pristine CoSi2(111) terminated by a complete Si–Co–Si triple layer, surface Co atom (bonded to 7 Si, and to S of the adsorbate; 0.3 Å below the adsorbate-free surface's top heavy atom) beside intact adsorbed EtSH, 0.91 nm⁻² coverage / r2SCAN ΔSCF on r2SCAN+rVV10 geometries (remark: its lab check passed, but had no case like this) / Co 2p3/2 relative binding energy (substrate line set to zero) -0.14 eV / Co 2p3/2 initial-state shift vs. the substrate line 0.05 eV / Co 2p3/2 XPS shift due to final-state effects, measured from the substrate's own peak -0.19 eV
bare Co(0001) surface, surface Co atom (bonded to 9 Co, and to 2 Si of the adsorbate; 0.1 Å above the adsorbate-free surface's top heavy atom) beside reacted Si2H6 (split into H4Si2 (on Co) and 2 × H (on Co)), 1.19 nm⁻² coverage / RPBE ΔSCF on r2SCAN+rVV10 geometries (remark: its lab check passed, but had no case like this; other products may be lower; about the mean of a spin-split line) / Co 2p3/2 relative binding energy (substrate line set to zero) 0.02 eV